Simulation summary

HfSiO4 (C2), at 4 GPa / HSE06@PBE / calculated min. direct gap 7.186 eV
rhombohedral Si2CGe (#160), uniaxial strain ∥ [0001]: +3%, transverse dimensions constant / r2SCAN+rVV10 / calculated band gap 0.0 eV
tetragonal hafnium titanium nitride Hf4TiN5 (#139), (001)-plane biaxial strain: +1% / LDA / near-Fermi-level density of states (DOS, window half-width ≈ 0.2 eV) 0.359 states/eV per atom / total energy per atom referenced to zero strain 5.152 meV atom⁻¹ / mean biaxial stress (tension positive) 7.055 GPa
tetragonal strontium hafnium titanium oxide Sr3HfTiO7 (#107), (001)-plane biaxial strain: -1.2% / r2SCAN / out-of-plane strain normal to (001) 0.728 %
monoclinic tantalum niobium sulfide TaNb3S8 (#10) / r2SCAN / near-Fermi-level density of states (DOS, window half-width ≈ 0.4 eV) 0.544 states/eV per atom
cubic strontium calcium tin oxide SrCaSn2O6 (#225) / rSCAN (remark: doubtful) / directionally averaged hole effective mass (harmonic mean) 1.029 m0
ZrOS (F-43m) / PBE / wavenumber of the lowest-lying optical phonon at the Brillouin zone centre (negative if imaginary) -53.76 cm^-1
MnS (P63/mmc) / r2SCAN / largest single-site spin moment (m_max) 4.231 μ_B; vs expt.: MnS (α, Fm-3m): ordered moment = 5 μB (for Mn, low temperature, neutron diffraction)
NbW2 (Fmmm), +1.6% biaxial strain in the (001) plane / MACE-MPA-0 (machine-learned potential) / total energy per atom referenced to zero strain 11.53 meV atom⁻¹ / mean biaxial stress (tension positive) 6.624 GPa
cubic cesium tungsten nitride CsW2N6 (#227), pressure: 10 GPa / PBE / volume per atom 16 Å³ per atom
TiSiC2 (P63mc) / PET-OMat-S (machine-learned potential) / volume per atom 12 Å³ per atom
rhombohedral scandium gallium aluminum oxide ScGa2AlO6 (#146) / MACE-MPA-0 (machine-learned potential) (remark: without LO-TO splitting) / highest Γ-point phonon frequency 656 cm^-1
Pb3Se2Te (Immm), -2.4% uniaxial strain along [010] / PET-OMat-S (machine-learned potential) / total energy per atom referenced to zero strain 6.178 meV atom⁻¹ / stress along the uniaxial loading direction (positive for tension) -2.724 GPa
rhombohedral titanium nickel aluminum antimonide Ti2Ni2AlSb (#160), (0001)-plane biaxial strain: -1.6% / PBEsol / electron effective mass m* 0.80 m0
PtCu (P3m1) / revPBE / near-Fermi-level density of states (DOS, window half-width ≈ 0.2 eV) 0.544 states/eV per atom
trigonal SiGe (#164) / MACE-MPA-0 (machine-learned potential) / bulk modulus B 78 GPa
manganese bromide MnBr2, sheet, under an in-plane biaxial strain of +1% / LDA (VWN) / largest single-site spin moment (m_max) 4.450 μ_B
monoclinic tantalum niobium carbide TaNb2C3 (#12), ordered, space group C2/m, 50% unlike pairs / PBEsol / calculated band gap 0.0 eV
In2GaAl3Sb6 (Cm) / HSE06@PBE / calculated band gap 0.8 eV
Cd2Zn3S3Se2 (R3m) / MACE-MPA-0+D3(BJ) (machine-learned potential) / bulk modulus B 61 GPa
monoclinic AlLaSi2O7 (#5) / MACE-MPA-0+D3(BJ) (machine-learned potential) / formation energy per atom -3.2 eV/atom
TaMoCo4 (F-43m) / EAM (force field) / volume per atom 13 Å³ per atom
tetragonal potassium tin oxide KSnO3 (#99) / WC / calculated band gap 0.0 eV
orthorhombic hafnium titanium nitride HfTiN2 (#59), +3% (001) biaxial strain, out-of-plane dimension fixed / PBEsol / mean nearest-neighbour distance 2.189 angstrom / minimum first-shell distance around Ti 2.158 angstrom / d_max from Ti to its first coordination shell 2.252 angstrom
trigonal intermetallic AuAg3In4 (#156), uniaxial strain ∥ [0001]: +2.4%, transverse dimensions constant / PBEsol / mean nearest-neighbour distance 2.906 angstrom / minimum first-shell distance around In 2.891 angstrom / d_max from In to its first coordination shell 3.338 angstrom
hexagonal Mn2Ba2Sb2O (#194) / HSE06 / largest single-site spin moment (m_max) 4.420 μ_B
In2Ga3As5 (R3m), +2% biaxial strain in the (0001) plane / PBEsol / a-axis lattice constant 4.208 angstrom / c-axis length 50.14 angstrom / calculated density 5.271 g cm⁻³ / mean nearest-neighbour distance 2.500 angstrom / minimum first-shell distance around In 2.603 angstrom / d_max from In to its first coordination shell 2.637 angstrom
tetragonal intermetallic MnFePt6 (#123), ε_[110] = +1.5%, uniaxial / r2SCAN / near-Fermi-level density of states (DOS, window half-width ≈ 0.2 eV) 0.639 states/eV per atom / electron spin polarization in an energy window around E_F 6.15 % / largest single-site spin moment (m_max) 4.092 μ_B / total energy per atom referenced to zero strain 2.632 meV atom⁻¹ / stress along the uniaxial loading direction (positive for tension) 3.516 GPa
hexagonal copper indium gallium oxide Cu2InGaO4 (#187), ε_[0001] = -0.75%, uniaxial / SevenNet-l3i5+D3(BJ) (machine-learned potential) / volume per atom 12 Å³ per atom
Li2NiCuO4 (I-4m2) / r2SCAN / near-Fermi-level density of states (DOS, window half-width ≈ 0.2 eV) 0.302 states/eV per atom
hexagonal intermetallic Ni7Al2Ga2 (#187), (0001)-plane biaxial strain: -3% / PBE / out-of-plane strain normal to (0001) 1.652 %
LiBiO3 (R-3), on the lattice of LiNbO3 / SevenNet-0+D3(BJ) (machine-learned potential) (remark: without LO-TO splitting) / highest Γ-point phonon frequency 613 cm^-1